Computed values

r2SCAN gives wurtzite GaAs (-0.75% uniaxial strain along [11-20]) a directional harmonic mean hole mass ⟨1/m_h*⟩⁻¹ of 0.147 m₀, a strain energy of 0.513 meV per atom and a uniaxial stress (tension positive) of -0.948 GPa. In experiments on unstrained GaAs (F-43m), the hole mass is 0.45 m_e (valence band mass). PBE gives rhombohedral KSn4P3O12 (space group R3c) (-2.4% biaxial strain in the (0001) plane) a directional harmonic mean hole mass ⟨1/m_h*⟩⁻¹ of 2.204 m₀, a strain energy of 2.699 meV per atom and a half-trace of the in-plane stress tensor (compression negative) of -0.692 GPa. mBJ gives LuTlTe2 (space group I4/mcm) a directional harmonic mean hole mass ⟨1/m_h*⟩⁻¹ of 0.418 m₀. SCAN predicts that In4Ga2P3As3 (space group Cm) has a directional harmonic mean hole mass ⟨1/m_h*⟩⁻¹ of 0.106 m₀. PBEsol gives trigonal TiSiC2 (space group P3m1) (on the lattice of ZrSiC2) a directional harmonic mean hole mass ⟨1/m_h*⟩⁻¹ of 0.687 m₀. PBE gives orthorhombic Ge2Si (space group Imm2) a directional harmonic mean hole mass ⟨1/m_h*⟩⁻¹ of 0.089 m₀. optB88-vdW predicts that trigonal Hf2ZrS6 (space group P-3m1) (+4.5% shear strain between [11-20] and [1-100]) has a directional harmonic mean hole mass ⟨1/m_h*⟩⁻¹ of 0.656 m₀, a strain energy of 8.470 meV per atom and a shear stress of 2.731 GPa. PBEsol gives orthorhombic Hf2ZrSnO8 (space group Pmm2) (remark: doubtful) a directional harmonic mean hole mass ⟨1/m_h*⟩⁻¹ of 1.578 m₀. optB88-vdW gives rhombohedral Hf3SSe5 (space group R3) (-1% biaxial strain in the (0001) plane) a directional harmonic mean hole mass ⟨1/m_h*⟩⁻¹ of 0.280 m₀, a strain energy of 2.298 meV per atom and a half-trace of the in-plane stress tensor (compression negative) of -1.482 GPa. r2SCAN predicts that HfSiN2O (space group P21) (on the lattice of GeSiN2O) has a directional harmonic mean hole mass ⟨1/m_h*⟩⁻¹ of 1.468 m₀. PBE+D3 gives tetragonal AuBr (space group P42/ncm) (+2.4% biaxial strain in the (001) plane, other dimensions held) a directional harmonic mean hole mass ⟨1/m_h*⟩⁻¹ of 0.748 m₀, a strain energy of 6.654 meV per atom and a half-trace of the in-plane stress tensor (compression negative) of 1.518 GPa. PBE predicts that tetragonal SrZrO3 (-1.6% uniaxial strain along [001]) (remark: doubtful) has a directional harmonic mean hole mass ⟨1/m_h*⟩⁻¹ of 2.401 m₀. PBE gives alpha-NaOH (space group Cmcm) (+1.8% shear strain between [100] and [010]) (remark: doubtful) a directional harmonic mean hole mass ⟨1/m_h*⟩⁻¹ of 1.442 m₀. PBEsol gives orthorhombic GeTi3O8 (space group Immm) a directional harmonic mean hole mass ⟨1/m_h*⟩⁻¹ of 1.999 m₀. PBEsol predicts that tetragonal GeO2 (-3% biaxial strain in the (001) plane) has a directional harmonic mean hole mass ⟨1/m_h*⟩⁻¹ of 1.234 m₀. LDA predicts that orthorhombic YTaO4 (space group Cmmm) has a directional harmonic mean hole mass ⟨1/m_h*⟩⁻¹ of 2.287 m₀.